Calculated properties

DD-PBE0 on HSE06 geometries run on β-Ga2O3 [C2/m], Be on Ga's site next to Be on Ga's site, charge -1, spin 1/2, on the Ga site with 4 O at a mean 1.84 Å and the Ga site with 4 O at a mean 1.84 Å, about Cs symmetry finished: net spin on all the Be atoms = -0.02 electrons, net spin on all the Ga atoms = -0.01 electrons, net spin on all the O atoms = 1.03 electrons